## otherwise H-covered Si(001) with a (2×1) reconstruction, reaction SiH3CH3(g) → SiH3* + CH3* (dissociative adsorption) at the two atoms of one dimer (bare Si and bare Si), slab model with a 2.36 nm² lateral cell
transition-state theory on HSE06-D3(BJ)//r2SCAN+rVV10 with a CCSD(T) cluster correction results
remark: r2SCAN+rVV10 missed its lab check on barriers
log10(rate/s⁻¹) per free site from the gas at 1 Torr, 400 °C: -6.0
log10(rate/s⁻¹) per free site from the gas at 1 Torr, 600 °C: -4.1
log10(rate/s⁻¹) per free site from the gas at 1 Torr, 800 °C: -2.8
log10(rate/s⁻¹) per free site from the gas at 1 Torr, 1000 °C: -1.9
log10 of the surface reaction rate constant in s⁻¹, starting from the adsorbed state, at 400 °C: 1.8
log10 of the surface reaction rate constant in s⁻¹, starting from the adsorbed state, at 600 °C: 4.3

## α-cristobalite SiO2(101) surface with 4.9 single silanols/nm², etch step (*O)3Si(CF3) + HCl(g) → (*O)2SiCl(CF3) + *OH (HCl breaking the Si-O back bond), simulation box with 1.63 nm² in-plane area
transition-state theory on HSE06-D3(BJ)//r2SCAN+rVV10 with a CCSD(T) cluster correction results
remark: r2SCAN+rVV10 missed its lab check on barriers
log10(r/s⁻¹) for barrier crossing per vacant site from the gas at 1 Torr and 25 °C: -23.4
log10(r/s⁻¹) for barrier crossing per vacant site from the gas at 1 Torr and 250 °C: -12.5
log10(r/s⁻¹) for barrier crossing per vacant site from the gas at 1 Torr and 600 °C: -6.6
log10 k (k in s⁻¹, reaction from the adsorbed state, 25 °C): -19.6
log10 k (k in s⁻¹, reaction from the adsorbed state, 250 °C): -6.3
log10 k (k in s⁻¹, reaction from the adsorbed state, 600 °C): 0.8